Simulation summary

Crystal  Space group  Theory  RPA cohesive energy [eV/atom]
NTaTi3  Pm-3m, no. 221  the RPA on formation and cohesion (on r2SCAN's orbitals)  6.03